Calculated properties

An As dopant on an Al site (AsAl) in alpha-Al₂O₃ (N↑ − N↓ equivalent to 1 μB at q = -3 and 0 μB at q = -4, higher-lying local minimum at q = -4) was studied in r²SCAN (remark: one charge is never the lowest (negative U); an unsure charge correction; such barriers missed their lab check, and real ones can be far lower), where its classical electron capture barrier at charge -3 from the configuration coordinate diagram equals 0.25 eV and its Marcus activation energy for electron capture by the defect in charge state -3 equals 0.23 eV.
The vacancy-Be pair (VGa–BeGa) in wurtzite GaN (P6₃mc) (N↑ − N↓ equivalent to 1 μB at q = +1 and 0 μB at q = 0, higher-lying local minimum at q = 0) was studied in r²SCAN (remark: the same atoms are lower as another defect; a lower electronic state was found; such barriers missed their lab check, and real ones can be far lower), where its classical electron capture barrier at charge +1 from the configuration coordinate diagram equals 0.21 eV, its Marcus activation energy for electron capture by the defect in charge state +1 equals 0.17 eV and its ΔEb for h⁺ capture (Marcus), initial charge state 0 equals 0.17 eV.
Ru on In's site in bixbyite In2O3 (Ia-3) (on the In site with 6 O neighbours at a mean 2.18 Å, net spin 2 μB at charge +1 and 1 μB at charge 0) was studied in HISS (remark: the carrier changes its orbital on the way; a real capture probably passes through an excited state; such barriers missed their lab check, and real ones can be far lower), where its classical electron capture barrier at charge +1 from the configuration coordinate diagram equals 0.00 eV and its Marcus activation energy for electron capture by the defect in charge state +1 equals 0.00 eV.
Within r²SCAN, a Zn dopant on a Hf site (ZnHf) in HfSiO₄ (I4₁/amd) (total magnetization (μB): 1 for q = +1, 0 for q = 0) (remark: the same atoms are lower as another defect; the spin is unsure; one charge would lose its carrier to a band; such barriers missed their lab check, and real ones can be far lower) is found to have a classical h⁺ capture barrier (CCD curve crossing, q_initial = 0) of 0.15 eV.
Within DD-r²SCAN, the Te-Sb pair (TeSi–SbSi) in c-Si (total magnetization (μB): 1 for q = +2, 0 for q = +1) (remark: it has rearranged away from the named sites; the pair isn't bound at some charges; one vibration describes it poorly; such barriers missed their lab check, and real ones can be far lower) is found to have a classical h⁺ capture barrier (CCD curve crossing, q_initial = +1) of 0.06 eV.
Within HISS, a W interstitial (Wᵢ) in monoclinic HfO₂ (total magnetization (μB): 1 for q = +1, 0 for q = 0) (remark: the spin is unsure; such barriers missed their lab check, and real ones can be far lower) is found to have a classical electron capture barrier at charge +1 from the configuration coordinate diagram of 0.07 eV and a Marcus activation energy for electron capture by the defect in charge state +1 of 0.05 eV.
Within DD-r²SCAN, a Cu dopant on a Zn site (CuZn) in ZnTe (F4̄3m) (total magnetization (μB): 1 for q = 0, 0 for q = -1) (remark: from an extrapolated curve; such barriers missed their lab check, and real ones can be far lower) is found to have a classical h⁺ capture barrier (CCD curve crossing, q_initial = -1) of 0.25 eV.
An As dopant on an O site (AsO) in baddeleyite (ZrO₂) (4-fold Zr-coordinated O site, mean distance 2.21 Å, total magnetic moment 1 μB for q = +4 and 0 μB for q = +3) was studied in HSE (remark: it has rearranged away from the named sites; one charge is never the lowest (negative U); the host also self-traps holes; such barriers missed their lab check, and real ones can be far lower), where its classical h⁺ capture barrier (CCD curve crossing, q_initial = +3) equals 0.21 eV and its ΔEb for h⁺ capture (Marcus), initial charge state +3 equals 0.18 eV.
Within HISS, a Pt dopant on a Zn site (PtZn) in zincite (ZnO) (total magnetization (μB): 1 for q = +1, 0 for q = 0) (remark: the spin is unsure; such barriers missed their lab check, and real ones can be far lower) is found to have a classical electron capture barrier at charge +1 from the configuration coordinate diagram of 0.00 eV, a Marcus activation energy for electron capture by the defect in charge state +1 of 0.00 eV and a ΔEb for h⁺ capture (Marcus), initial charge state 0 of 0.26 eV.
Mg on Si's site in 3C-SiC (F-43m) (net spin 1 μB at charge -1 and 0 μB at charge -2) was studied in HSE (remark: from an extrapolated curve; such barriers missed their lab check, and real ones can be far lower), where its classical h⁺ capture barrier (CCD curve crossing, q_initial = -2) equals 0.69 eV.
A H interstitial (Hᵢ) in 2H-WS₂ (P6₃/mmc) (N↑ − N↓ equivalent to 0 μB at q = +1 and 1 μB at q = 0, higher-lying local minimum at q = +1) was studied in HISS (remark: one vibration describes it poorly; from an extrapolated curve; such barriers missed their lab check, and real ones can be far lower), where its classical electron capture barrier at charge +1 from the configuration coordinate diagram equals 0.02 eV, its Marcus activation energy for electron capture by the defect in charge state +1 equals 0.01 eV and its ΔEb for h⁺ capture (Marcus), initial charge state 0 equals 0.02 eV.
A Sb dopant on a Si site (SbSi) in sinoite (Si₂N₂O) (total magnetization (μB): 0 for q = +1, 1 for q = 0) was studied in DD-r²SCAN (remark: such barriers missed their lab check, and real ones can be far lower), where its classical h⁺ capture barrier (CCD curve crossing, q_initial = 0) equals 1.09 eV and its ΔEb for h⁺ capture (Marcus), initial charge state 0 equals 0.59 eV.